Computed values

compound & space group & theory & result \\
\hline
Cu$_4$TiS$_4$ & I$\bar{4}$2m, no. 121 & DFT-HSE06 & calculated bandgap 2.4 eV \\
Fe7Ir & Im-3m & DFT-r2SCAN & magnitude of the Fe spin magnetic moment with spin-orbit coupling 2.86 μ_B; magnitude of the Ir spin magnetic moment with spin-orbit coupling 0.68 μ_B; total spin magnetic moment with spin-orbit coupling 19.68 μB per formula unit \\